| Crystal | Symmetry | Theory | Result | experiment |
|---|---|---|---|---|
| Bi2BrGdO4 | No. 123 | r²SCAN shifted to the HSE06 gap | refractive index perpendicular to the c axis at 589 nm 2.37; c-axis refractive index at 589 nm 2.26 | - |
| zinc aluminum telluride (ZnAl2Te4) | No. 111 | r²SCAN+rVV10 shifted to the HSE06 gap | refractive index perpendicular to the c axis at 589 nm 2.99; c-axis refractive index at 589 nm 3.01 | - |
| potassium erbium molybdenum oxide (KErMo2O8) | No. 60 | r²SCAN shifted to the HSE06 gap | index of refraction for a-polarized light (589 nm) 2.00; b-axis refractive index at 589 nm 2.00; c-axis refractive index at 589 nm 1.98 | refractive index = 1.877 (at 589 nm) |
| Ca3BiN | P63/mmc | r²SCAN shifted to the HSE06 gap + SOC | refractive index perpendicular to the c axis at 589 nm 3.61; c-axis refractive index at 589 nm 3.35 | - |
| manganese vanadium oxide (Mn5VO12) | No. 12 | r²SCAN+U+rVV10 shifted to the HSE06 gap | refractive index at 589 nm normal to the ab plane 2.15; index of refraction for a-polarized light (589 nm) 2.76; b-axis refractive index at 589 nm 2.77 | - |
| Cl4F2K2Nb | No. 12 | r²SCAN+rVV10 shifted to the HSE06 gap | RI at 589 nm (vibration direction 7° from a) 1.66; b-axis refractive index at 589 nm 1.78; refractive index at 589 nm nearly normal to the ab plane 1.79 | - |
| lithium cerium molybdenum oxide (Li2CeMoO4) | No. 119 | r²SCAN+U shifted to the HSE06 gap | refractive index perpendicular to the c axis at 589 nm 2.06; c-axis refractive index at 589 nm 2.03 | - |
| GeMgNa2Se4 | No. 121 | r²SCAN shifted to the HSE06 gap | refractive index perpendicular to the c axis at 589 nm 2.43; c-axis refractive index at 589 nm 2.58 | - |
| Tl3OAt | P63/mmc | r²SCAN+rVV10 shifted to the HSE06 gap | refractive index perpendicular to the c axis at 589 nm 3.69; c-axis refractive index at 589 nm 3.28 | - |
| hafnium chloride (HfCl2) | No. 11 | r²SCAN+rVV10 shifted to the HSE06 gap | b-axis refractive index at 589 nm 2.20; refractive index at 589 nm normal to the ab plane 2.18; index of refraction for a-polarized light (589 nm) 2.89 | - |
| cesium zinc neptunium chloride (CsZn2NpCl8) | No. 148 | r²SCAN+rVV10 shifted to the HSE06 gap | refractive index perpendicular to the c axis at 589 nm 1.73; c-axis refractive index at 589 nm 1.77 | - |
| C12H16CaK2N12O16 | No. 12 | r²SCAN+rVV10 shifted to the HSE06 gap | n at 589 nm along the indicatrix axis 25° from the crystallographic c axis 1.45; b-axis refractive index at 589 nm 1.77; RI at 589 nm (vibration direction 33° from a) 1.80 | - |
| Ga2GeMgO6 | No. 15 | r²SCAN shifted to the HSE06 gap | RI at 589 nm (vibration direction 5° from a) 1.77; b-axis refractive index at 589 nm 1.79; refractive index at 589 nm nearly normal to the ab plane 1.82 | - |
| barium lanthanum fluoride (Ba2LaF7) | No. 14 | r²SCAN shifted to the HSE06 gap | RI at 589 nm (vibration direction 4° from a) 1.55; b-axis refractive index at 589 nm 1.57; refractive index at 589 nm nearly normal to the ab plane 1.57 | - |
| As4Cs2Mg3Si | No. 21 | r²SCAN+rVV10 shifted to the HSE06 gap | index of refraction for a-polarized light (589 nm) 3.08; b-axis refractive index at 589 nm 2.90; c-axis refractive index at 589 nm 3.08 | - |
| potassium protactinium neptunium selenide (K2PaNp2Se6) | No. 12 | r²SCAN+rVV10 shifted to the HSE06 gap | refractive index at 589 nm normal to the ab plane 2.18; RI at 589 nm (vibration direction 34° from a) 2.69; refractive index at 589 nm in a direction 34° from the b axis 2.78 | - |
| Hg2I2PbS2 | No. 127 | r²SCAN shifted to the HSE06 gap + SOC | refractive index perpendicular to the c axis at 589 nm 3.17; c-axis refractive index at 589 nm 3.12 | - |
| Rb3ErY2S6 | C2/m | r²SCAN+rVV10 shifted to the HSE06 gap | refractive index at 589 nm normal to the ab plane 2.17; b-axis refractive index at 589 nm 2.26; index of refraction for a-polarized light (589 nm) 2.26 | - |
| Br2CdFRb | No. 11 | r²SCAN+rVV10 shifted to the HSE06 gap | index of refraction at 589 nm approximately perpendicular to the bc-plane 1.77; n at 589 nm along the indicatrix axis 9° from the crystallographic c axis 1.82; b-axis refractive index at 589 nm 1.86 | - |
| La2NiGaO6 | C2/m | r²SCAN+U shifted to the HSE06 gap | n at 589 nm along the indicatrix axis 61° from the crystallographic c axis 2.84; b-axis refractive index at 589 nm 2.89; RI at 589 nm (vibration direction 27° from a) 3.32 | - |
| AlHSe2 | No. 6 | r²SCAN+rVV10 shifted to the HSE06 gap | b-axis refractive index at 589 nm 2.25; RI at 589 nm (vibration direction 41° from a) 2.33; n at 589 nm along the indicatrix axis 41° from the crystallographic c axis 2.33 | - |
| sodium silver oxide (NaAgO) | No. 139 | r²SCAN shifted to the HSE06 gap | refractive index perpendicular to the c axis at 589 nm 2.23; c-axis refractive index at 589 nm 2.05 | - |
| Br7GaSe | No. 7 | r²SCAN+rVV10 shifted to the HSE06 gap | n at 589 nm along the indicatrix axis 23° from the crystallographic c axis 2.23; b-axis refractive index at 589 nm 2.36; RI at 589 nm (vibration direction 12° from a) 2.37 | - |
| ordered Rb0.5Na0.5F | No. 129 | r²SCAN shifted to the HSE06 gap | refractive index perpendicular to the c axis at 589 nm 1.39; c-axis refractive index at 589 nm 1.40 | - |